We ran r2SCAN+rVV10 on tetragonal (P42/nmc) ZrO<sub>2</sub>:Sc with Sc at a cation-site fraction of 6.25% and compensating V_O at an O-site fraction of 1.56% (film constrained in plane to the (001) net of the polar phase, biaxially strained by +1%, own lowest-energy orientation, alloy modeled by one Zr<sub>30</sub>Sc<sub>2</sub>O<sub>63</sub> SQS) and found that its effective coordination number around Sc is 5.6, its average length of bonds to Sc is 2.128 Å, its effective coordination number around Zr is 6.2, its average length of bonds to Zr is 2.147 Å, its effective coordination number around O is 3.1 and its average length of bonds to O is 2.146 Å.

When Sc-doped monoclinic Hf<sub>0.5</sub>Zr<sub>0.5</sub>O<sub>2</sub> (P21/c) with Sc on 6.25% of cation sites and charge-compensating vacancies on 1.56% of O sites (film constrained in plane to the (111) net of the polar phase, biaxially strained by -2%, own lowest-energy orientation, alloy modeled by one Hf<sub>15</sub>Zr<sub>15</sub>Sc<sub>2</sub>O<sub>63</sub> SQS) is calculated with r2SCAN+rVV10 (remark: the monoclinic phase is strongly distorted), the effective coordination number around Sc is 5.8, the average length of bonds to Sc is 2.123 Å, the effective coordination number around Hf is 6.4, the average length of bonds to Hf is 2.111 Å, the effective coordination number around Zr is 6.3 and the average length of bonds to Zr is 2.124 Å.